Computed values

- IrPt (R-3m), -1.5% biaxial strain in the (10-10) plane: MACE-MPA-0 (machine-learned potential) lowest optical phonon at the zone centre (negative if imaginary) 93.95 cm⁻¹
- Y2In3AlN6 (Cm): PET-OMAD-S (machine-learned potential) formation energy -0.7 eV/atom
- ordered Sc₀.₅Ga₀.₅N (No. 74): PBE (remark: doubtful: it includes the strain energy of another functional's geometry) formation energy -0.9 eV/atom
- ordered Ga₀.₄Al₀.₆Sb (No. 8): PBE hole mass (harmonic mean over directions) 0.095 m_e